First-principles data

Pbcn Hf0.5Zr0.5O2 (100) slab in vacuum (6 cation layers), indexed on a 4.9 × 5.7 × 5.2 Å cell, Hf and Zr in alternate planes, with 2 H2O taken up on each face per 30 Å² cell | r2SCAN+rVV10 (remark: not checked against measurements; the bare film is only metastable; sensitive to the arrangement of H) | change in ionisation energy from the bare film (from the bulk band edge, mean of both faces) -0.43 eV
freestanding HfO2 membrane with (011) faces and 8 cation layers, derived from the polar oIII polymorph (Pca2_1), polar axis c, with 1 × (3 O replaced by 2 N) on each face per 37 Å² cell | HSE06 on r2SCAN+rVV10 geometries (remark: not checked against measurements; the bare film is only metastable) | change in ionisation energy from the bare film (from the bulk band edge, mean of both faces) 0.50 eV